Computed values

[r2SCAN+U] MgNi(TeO3)2 in C2/c (remark: has imaginary modes): most imaginary phonon frequency = -26 cm-1, highest phonon frequency = 809 cm-1, highest longitudinal phonon frequency at gamma = 809 cm-1
[r²SCAN] α-lanthanum metal (remark: has imaginary modes): most imaginary phonon frequency = -13 cm-1, highest phonon frequency = 99 cm-1
[r2SCAN+U] molybdenum(III) fluoride in Pm-3m, #221 (remark: has imaginary modes): most imaginary phonon frequency = -58 cm-1, highest phonon frequency = 671 cm-1, highest longitudinal phonon frequency at gamma = 656 cm-1
[r²SCAN] SrPdS2 in Cmcm (remark: has imaginary modes): most imaginary phonon frequency = -21 cm-1, highest phonon frequency = 339 cm-1
[r2SCAN+U] Co3B7O13Br in F222 (remark: has imaginary modes): most imaginary phonon frequency = -40 cm-1, highest phonon frequency = 1284 cm-1, highest longitudinal phonon frequency at gamma = 1254 cm-1
[r2SCAN+U+rVV10] MoTl2Cl6 in I4/mmm, #139 (remark: has imaginary modes): most imaginary phonon frequency = -28 cm-1, highest phonon frequency = 363 cm-1, highest longitudinal phonon frequency at gamma = 360 cm-1
[r²SCAN] GaAgSr2F8 in C2/m, #12 (remark: has imaginary modes): most imaginary phonon frequency = -75 cm-1, highest phonon frequency = 545 cm-1, highest longitudinal phonon frequency at gamma = 545 cm-1
[r²SCAN] Pb3NiLu5 in P63/mcm, #193 (remark: has imaginary modes): most imaginary phonon frequency = -38 cm-1, highest phonon frequency = 168 cm-1